DFT results

| compound | space group | case | functional | remark | result |
|---|---|---|---|---|---|
| Al in place of one Mo atom 2.4 Å below the Si-terminated hexagonal MoSi2(10-11) surface | - | - | RPBE on rescaled rev-vdW-DF2 geometries | the same calculation in rev-vdW-DF2 missed its lab check on pure metals | E_f(Al_Mo) with respect to solid Al and Mo 2.37 eV; energy change on moving the impurity to this site from an equivalent site 4.6 Å below the surface -0.50 eV |
| polar orthorhombic (Pca21) HfO2 with Mg on 3.12% of the cation sites and compensating vacancies on 1.56% of the O sites | - | (001) film at +2% biaxial strain, one quasi-random Hf31MgO63 cell | DFT (LDA) | not checked against measurements | mean static dielectric constant at fixed strain 22.8; εzz^S (static, z along the film normal) 22.7; ε∞ (mean) 5.07; clamped static relative permittivity along a (long axis) 20.1; constant-strain static dielectric constant, b-axis component 25.7; static dielectric constant along the polar c axis at fixed strain 22.7 |
| gas-phase reaction Si(NMe2)3(NEt2) → Si(NHEt)(NMe2)3 + C2H4 | - | - | PBE0-D3(BJ) | not checked against measurements | enthalpy of activation at 298 K (one step) 279.4 kJ mol⁻¹; single-step entropy of activation, ΔS‡, at 298 K and 1 bar -10 J/(mol K) |
| V_O near the a-HfO2/a-In3GaZn2O8 interface | - | 1.2 Å into the amorphous HfO2 from interface 2, total charge +1, reaction: H in the O vacancy → the vacancy + H on a nearby anion | r2SCAN + harmonic transition-state theory | one path at one site in one model; only H's modes are counted; no tunnelling; not checked against measurements | forward kinetic isotope effect, kH/kD, at 125 °C 1.9; forward kinetic isotope effect, kH/kD, at 400 °C 1.6 |
| hydroxylated β-Ga2O3(010), with 5.8 terminal OH and 5.8 bridging OH per nm² | - | reaction O-H* + Sn(tBu)(NMe2)3 → O-Sn(tBu)(NMe2)2* + HNMe2 (first ligand exchange), 1.37 nm² cell | RPBE//r2SCAN+rVV10 | not checked against measurements; other bonds change too | reaction energy with both reactants and products at infinite separation -0.08 eV; energy change from separated reactants to products still adsorbed on the surface 0.90 eV |
| amorphous In-Ga-Zn-O (In:Ga:Zn = 2:1:1) | - | O atom (bonded to 2 In and 1 Ga; to 2 In, 1 Ga and 1 Zn without the defect; 2.41 Å from the defect) at an O vacancy (charge +2; the missing O was bonded to 1 In, 2 Ga and 1 Zn; nearest metals Ga at 2.1 Å, Ga at 2.2 Å, In at 2.7 Å, Ga at 3.0 Å and Zn at 3.1 Å) | HSE06 on r2SCAN geometries | such values missed their lab check; a learned potential made the glass; includes a lasting rearrangement of the glass | C_Q(¹⁷O) 5.50 MHz |
| intermediate in the aqueous cleavage of the Si-C bond of SiF-CH2 at a corner of the cage Si4(CH2)6, whose other corners bear H (a cluster model of SiC) by F⁻ | - | 3 further explicit waters, etchant at 1 mol/L, associative path; at this point: adduct | ωB97M-V/SMD//B3LYP-D4 | - | Si–C(leaving group) Wiberg bond index 0.78; IAO charge on the central Si atom 1.61 e; IAO charge on the leaving C -1.09 e |
| gas-phase ion-pair formation e⁻ + SiF3(hfac) → SiF3⁺ + hfac⁻ + e⁻ | - | hfac: hexafluoroacetylacetonato | PBE0-D3(BJ)//ωB97X-D3(BJ) | not checked against measurements | thermodynamic threshold energy at 0 K 9.70 eV |
| the reaction MoCl5* + AlH3* → AlH3Cl* + MoCl4* on Mo(110) | - | - | r2SCAN+rVV10//rev-vdW-DF2 | this method puts whole depositions too far uphill; a bond is so stretched that an adsorbate may be little more than its pieces | reaction energy relative to isolated adsorbed species, without coadsorbate interactions -0.83 eV |
| bare Ru(0001) surface versus a methylated amorphous SiO2 surface used to model SiOCH, with 2.8 Si-CH3 and 1.4 OH per nm² | - | initial uptake of (1-ethyl-1,4-cyclohexadiene)(ethylbenzene)ruthenium after the inhibitor butylphosphonic acid (100 Pa; a layer with a one-molecule gap in each cell wherever it stays, which leaves SiOCH with none), precursor at 10 Pa | transition-state theory on optB88-vdW//r2SCAN+rVV10 (no better than guessing on published processes) | r2SCAN+rVV10 missed its lab check on sticking probabilities; first steps on ideal surfaces, not a film's selectivity; one patch of a glass that a learned potential made; the limits are for a further step that takes 1 s or no time; the slab may have a lower form; this approach missed its lab check on selectivity; uptake on Ru(0001) may be too low; uptake on SiOCH may be too low | lower limit of log_10[R_uptake(Ru(0001))/R_uptake(SiOCH)] at 150 °C -38.4; lower limit of log_10[R_uptake(Ru(0001))/R_uptake(SiOCH)] at 250 °C -30.7; upper estimate of log10 of the uptake rate on Ru(0001) relative to SiOCH at 150 °C -36.5; upper estimate of log10 of the uptake rate on Ru(0001) relative to SiOCH at 250 °C -26.5 |
| water-induced Si–Si bond scission in the Si(SiH3)2F-SiH3 cluster model of silicon in aqueous solution | - | 3 further explicit waters, in pure water, associative path | ωB97M-V/SMD//B3LYP-D4 | this method missed its lab check; in ωB97M-V/SMD it lies below a neighboring minimum, so is no barrier from that side | relative Gibbs free energy of TS1 (Si-O bond forming and 2 H transfers, 25 °C, separated reactants set to zero) 71.7 kJ mol⁻¹ |
| fluorite calcium fluoride | - | Ca-site Hf | DD-RSH-CAM | - | FWHM at room temperature of the luminescence from hole capture by a centre of charge +1 0.81 eV |
| CO2 adsorbed on bare NiSi(010), in the setting Pnma, whose b is the shortest axis | - | coverage 0.89 per nm², intact | vdW-DF2 | not checked against measurements; the thin slab distorts; the surface is metastable, as it has a lower form | binding energy to the surface (negative if bound) -0.72 eV |
| hydrogen interstitial in low-density a-InGaZnO4 with a density of 5.24 g cm⁻³ | - | mean over samples, Fermi level at the conduction band minimum, against ½H2 | HISS | a learned potential made the glass; not checked against measurements | formation energy E^f[X^q] of the lowest-energy site, q = +1 -0.67 eV; energy of formation at the most favourable site (charge -1, only the hydride included at -1) 0.01 eV |
| gaseous IrOF3 | - | name: trifluorooxoiridium | binary-encounter-Bethe (BEB) theory on Hartree-Fock orbitals with an ωB97M-V threshold | not checked against measurements; Hartree-Fock's electronic state may differ from DFT's | electron-impact total ionization cross section (TICS) at 12 eV 0.00380 Å²; electron-impact total ionization cross section (TICS) at 15 eV 0.182 Å²; electron-impact total ionization cross section (TICS) at 20 eV 0.902 Å²; electron-impact total ionization cross section (TICS) at 30 eV 3.36 Å²; electron-impact total ionization cross section (TICS) at 50 eV 6.11 Å²; electron-impact total ionization cross section (TICS) at 70 eV 7.31 Å² |
| monoclinic (P21/c) HfO2 with Ce on 6.25% of the cation sites | - | clamped to the polar phase's (111) plane at 0% biaxial strain, in its own lowest orientation, one quasi-random Hf30Ce2O64 cell | r2SCAN+rVV10 | the monoclinic phase is strongly distorted | average Bader charge per Ce atom 2.42 e; average Bader charge per Hf atom 2.73 e; average Bader charge per O atom -1.36 e |
| amorphous Ga-Zn-O with Ga:Zn = 5:1 | - | O atom (bonded to 2 Ga and 2 Zn; 3.20 Å from the defect) at an O vacancy holding two H (charge +2; as one H on metal and a hydroxyl; the missing O was bonded to 2 Ga and 2 Zn; nearest metals Ga at 1.8 Å, Zn at 2.2 Å, Ga at 2.3 Å, Zn at 2.5 Å and Ga at 3.2 Å) | LAK on r2SCAN geometries | such values missed their lab check; a learned potential made the glass | C_Q(¹⁷O) -2.65 MHz |
| anion dissociation (TeOF4⁻ → TeF4⁻ + O, gas phase) | - | - | ωB97M-V//ωB97X-D3(BJ) | not checked against measurements; unsure, as CCSD(T) disagrees | 0 K dissociation energy 3.37 eV |
| the gas-phase reaction InMe2(NHiPr) → InMe2(NH2) + propene | - | - | CCSD(T)//PBE0-D3(BJ) | not checked against measurements | reaction enthalpy change, ΔH_rxn (298 K) 64.1 kJ mol⁻¹ |
| adsorbate-free (111) surface of CoSi2 with Si/Co/Si as its top three atomic layers | - | N atom (in C2CoNO3; bonded to O and Co) of reacted Co(CO)3(NO) (split into C2CoNO3 (on Co and Si) and CO (on Co)), coverage 0.91 per nm² | r2SCAN+rVV10 | other products may be lower | d(N–O) 1.15 Å; d(N–Co) 1.65 Å; Δz above the uppermost heavy atom of the adsorbate-free surface 2.5 Å |
| clean W(110) | - | trimethylaluminium adsorbed on a full inhibitor layer of aniline (bound by aniline → C6H6N* + ½ H2; 2.0 per nm²), 1.48 nm² cell, gas at 10 Pa | transition-state theory on r2SCAN+rVV10 | not checked against measurements; with estimated vibrations | log10 of the equilibrium fractional coverage by the intact molecule at 250 °C, ignoring reactions -0.5 |
| nickel monoaluminide | Pm-3m | slip by 1/2[11-1] on the (112) plane | DFT-r2SCAN | not checked against measurements | γus (normal relaxation only) 985 mJ/m²; position of the unstable stacking fault as a fraction of the slip vector (normal relaxation only) 0.53; maximum restoring stress, relaxation along the plane normal only 11.85 GPa; γ-surface energy at the full slip vector, atoms relaxed only perpendicular to the slip plane 972 mJ/m² |
| hydroxylated wurtzite ZnO(0001) (5.6 bridging OH/nm²) | - | C atom (in C2F3O2; bonded to 3 F and C) of the adsorbed product of the step OH* + CF3COOH → O2CCF3* + H2O, coverage 0.92 per nm² | r2SCAN ΔSCF on r2SCAN+rVV10 geometries | not checked against measurements; the slab has an unscreened polarization field; the product may have lower forms | C 1s BE shift due to initial-state effects (ref. C bound to 3 F and C in CF3COOH vapour) -1.70 eV |
| TaCl5 adsorbed on non-crystalline SiO2 after drying, with strained, exposed Si atoms and 1.4 free OH per square nanometre | - | coverage 0.69 per nm², intact | r2SCAN+rVV10 | one small patch, and a learned potential made the glass; the surface is metastable, as it has a lower form; at best metastable, as a reacted form is lower in r2SCAN+rVV10; a bond of the surface opens | shortest adsorbate–surface Ta–O distance 1.98 Å; shortest H-bond distance r(H···Cl), surface O-H donor 2.11 Å; largest adsorption-induced change in Ta-Cl bond length 0.135 Å |
| wurtzite AlN co-doped with Ga (8.33% of cation sites) and Gd (8.33% of cation sites) | - | stress-free, one quasi-random Al40Ga4Gd4N48 cell | r2SCAN+rVV10 | this method missed its lab check | electronic dielectric constant in the basal plane 4.65; ε∞ parallel to c 4.77 |
| gaseous SO2Cl2 | - | name: sulfuryl chloride | ωB97M-V without VV10//ωB97X-D3(BJ) | not checked against measurements | static electronic polarizability (αxx + αyy + αzz)/3 8.42 Å3 |
| RhCl(CO)2* → Rh(CO)2* + Cl* on Rh(111) precovered with 6.0 Cl/nm² | - | 1.01 nm² cell | rev-vdW-DF2 | this method missed its lab check on clean surfaces' barriers; any barrier to entering the layer is left out; no saddle, and the path may rise further | top of the proposed energy profile, with the gas-phase reactant as the zero of energy -0.16 eV |
| amorphous SiCN:H dielectric whose H atomic fraction is 21% (represented by Si46N32C26H28) | - | one He atom, at one cell's lowest site, centred 2.23 Å from the nearest atom of the undisturbed glass, closest contact He to H 2.23 Å | r2SCAN on r2SCAN+rVV10 geometries | not checked against measurements; the glass is a bond-switching model | insertion energy (from the gas phase, negative when bound) 0.01 eV |
| tetragonal rutile tin dioxide | - | Sn-site vanadium, charge +1, no free-carrier scattering, 1e20 defects/cm³, averaged over directions | r2SCAN + T-matrix and Boltzmann transport | this method missed its lab check on dopants that give free carriers; the defect's scattering is probably a little low; the change in the bonds probably reaches beyond the atoms calculated | κph at room temperature for a 20 nm phonon-boundary scattering length 10.3 W/mK; κph at room temperature for a 100 nm phonon-boundary scattering length 18.6 W/mK; κph at room temperature for a 1000 nm phonon-boundary scattering length 28.5 W/mK |
| one Li atom on a free-standing octahedral (1T) PtSe2 monolayer missing one Se atom from the upper face and a nearest Se atom from the lower face | - | where it lands, in a periodic sheet of 46 atoms | HSE06+rVV10 on r2SCAN+rVV10 geometries | - | top filled electronic level, measured from the vacuum level on the side where the atom sits -5.32 eV; lowest unoccupied level relative to vacuum on the atom side -4.31 eV |
| sapphire (alumina) | - | Al-site Be, charge -1, Be relaxed off the site, no free-carrier scattering, 1e20 defects/cm³ | HSE06 (partly with r2SCAN force constants) + T-matrix and Boltzmann transport | the same calculation in r2SCAN missed its lab check on dopants that give free carriers | mode-averaged phonon scattering rate at 2 THz due solely to defect-induced mass disorder 0.031 ns⁻¹; mode-averaged phonon scattering rate at 3 THz due solely to defect-induced mass disorder 0.16 ns⁻¹; mode-averaged phonon scattering rate at 4 THz due solely to defect-induced mass disorder 0.51 ns⁻¹; mode-averaged phonon scattering rate at 6 THz due solely to defect-induced mass disorder 2.9 ns⁻¹; mode-averaged phonon scattering rate at 8 THz due solely to defect-induced mass disorder 13 ns⁻¹; mode-averaged phonon scattering rate at 12 THz due solely to defect-induced mass disorder 21 ns⁻¹ |
| CsCl-type ScAl(110) with a flat, clean surface | - | primitive surface cell | r2SCAN + Boltzmann transport | this method missed its lab check on pure metals; the bare face reconstructs in a wider cell | diffusivity of surface scattering, 1 - p (0 if perfectly specular) 0.030; surface-scattering contribution to the resistivity–thickness product per surface, thick-film limit, averaged over current directions 1.13 μΩ cm nm; Δρ·d per surface, thick-film limit, I ∥ [001] 0.14 μΩ cm nm; Δρ·d per surface, thick-film limit, I ∥ [1-10] 2.11 μΩ cm nm; drift-momentum loss fraction 1 − p on electron scattering, as calculated before relaxation (specular = 0) 0.030; resistivity size-effect coefficient per surface, Δρ × t, thick-film limit, diffuse limit (p = 0) 37.71 μΩ cm nm |